formula, space group, case, method, result
Co1 Ge2, No. 12, +2% isotropic strain within the (001) plane, DFT (r2SCAN), maximum distance from Co to its first-shell neighbors 2.582 Å; strain component in the direction normal to (001) -1.839 %
Al5 Co6 Ga1, No. 65, -0.5% isotropic strain within the (001) plane, DFT (r2SCAN), maximum distance from Co to its first-shell neighbors 2.453 Å; strain component in the direction normal to (001) 0.412 %
Ta2Ir5Co, Amm2, -, DFT (r2SCAN), maximum distance from Co to its first-shell neighbors 2.806 Å
Co1 W5, No. 65, -0.75% axial strain in the [100] direction, DFT (PBEsol), maximum distance from Co to its first-shell neighbors 2.680 Å; average lateral strain 0.243 %
Co3 Fe1 V2, No. 5, +4.5% isotropic strain within the (001) plane, DFT (PBEsol), maximum distance from Co to its first-shell neighbors 2.729 Å; strain component in the direction normal to (001) -3.171 %
Co3 Rh2, No. 69, -, DFT (PBEsol), maximum distance from Co to its first-shell neighbors 3.048 Å
CoNiSi, Pnma, -, DFT (r2SCAN), maximum distance from Co to its first-shell neighbors 2.639 Å
HfCoGe, Pnma, +4.5% biaxial strain in the (010) plane, DFT (r2SCAN), maximum distance from Co to its first-shell neighbors 2.548 Å; strain component in the direction normal to (010) -4.137 %
Au2 Co3 Mn2 N1 Ni1, No. 42, -0.75% isotropic strain within the (001) plane, DFT (r2SCAN), maximum distance from Co to its first-shell neighbors 2.014 Å; strain component in the direction normal to (001) 0.729 %
Co1 Fe2 Ni5, No. 47, -2.4% axial strain in the [001] direction, DFT (PBEsol), maximum distance from Co to its first-shell neighbors 2.495 Å; average lateral strain 0.928 %
Co1 In2, No. 70, +1.5% axial strain in the [001] direction, DFT (r2SCAN), maximum distance from Co to its first-shell neighbors 2.749 Å; average lateral strain -0.328 %
Co7 Ru1 Ta4, No. 10, +1.2% isotropic strain within the (001) plane, DFT (PBEsol), maximum distance from Co to its first-shell neighbors 2.887 Å; strain component in the direction normal to (001) -1.109 %
Co1 Hf1 Si1, No. 62, -, DFT (r2SCAN), maximum distance from Co to its first-shell neighbors 2.448 Å